Task: estimate the HSE06 result for Li₂BaHfSi₂O₈ (P312, no. 149).
Answer: atomic volume 11.6 Å3/atom